DFT results

WC gives Cr₂La₂O₃S₂ in I4/mmm (remark: not the ground state; doubtful: it includes the strain energy of another functional's geometry) a formation enthalpy of -2.25 eV atom⁻¹.

PBEsol predicts that AgK₃O₂ in Ibam has a formation enthalpy of -0.95 eV atom⁻¹.

PET-OMat-S (machine-learned potential) gives GaBP₂ in P4̄m2 a formation enthalpy of -0.19 eV atom⁻¹.

r²SCAN predicts that In₂Si₂S₃O₃ in P1 has a formation enthalpy of -1.37 eV atom⁻¹.

PET-OMAD-S (machine-learned potential) predicts that PtTa₃Hf₂ in R3̄m has a formation enthalpy of -0.34 eV atom⁻¹.

r²SCAN predicts that Sn₃SrS₄ in R3̄m has a formation enthalpy of -0.90 eV atom⁻¹.

BEEF-vdW gives SrPd2In in R-3m a formation enthalpy of -0.64 eV atom⁻¹.

LDA gives Y4Bi3Sb in Cmmm a formation enthalpy of -1.04 eV atom⁻¹.

LDA gives Hf3ZrCN3 in Pmmm (remark: doubtful: it includes the strain energy of another functional's geometry) a formation enthalpy of -1.98 eV atom⁻¹.

PBEsol+D3(BJ) predicts that SnMgSeO₆ in P312 has a formation enthalpy of -1.36 eV atom⁻¹.

LDA gives VWS₃Se in P3m1 (remark: doubtful: it includes the strain energy of another functional's geometry) a formation enthalpy of -0.93 eV atom⁻¹.

PBEsol gives FeSc₂KO₆ in R3̄ a formation enthalpy of -2.35 eV atom⁻¹.

MS0 gives Mg2HgZn3Te6 in P3m1 (remark: doubtful: it includes the strain energy of another functional's geometry) a formation enthalpy of -0.57 eV atom⁻¹.

RPA@r²SCAN gives NiRu₂Mo₃ in P6̄m2 a formation enthalpy of 0.13 eV atom⁻¹.

SCAN predicts that WSi in P2₁3 has a formation enthalpy of -0.11 eV atom⁻¹.

HSE06 predicts that SnBaK₂I₆ in R3 has a formation enthalpy of -1.47 eV atom⁻¹.

PET-OMat-S (machine-learned potential) predicts that Ni₄PtPdFe₂B₄ in Amm2 has a formation enthalpy of -0.15 eV atom⁻¹.

WC predicts that AlTl₂KF₆ in Fm3̄m has a formation enthalpy of -2.67 eV atom⁻¹.

HSE06 predicts that potassium tetrafluoroaurate(III) in I4/mcm has a formation enthalpy of -1.85 eV atom⁻¹.

r²SCAN gives Ta4GeSn3 in Cm a formation enthalpy of 0.25 eV atom⁻¹.

PET-OMat-S+D3(BJ) (machine-learned potential) predicts that CaH₂S₂ in P3̄m1 has a formation enthalpy of -1.02 eV atom⁻¹.

HSE06 gives hexagonal InSc₃ a formation enthalpy of -0.34 eV atom⁻¹.

vdW-DF gives AlZr₂Sc in I4̄m2 (remark: doubtful: it includes the strain energy of another functional's geometry) a formation enthalpy of -0.26 eV atom⁻¹.

LDA gives Nb₃Te in Pm3̄n a formation enthalpy of -0.22 eV atom⁻¹.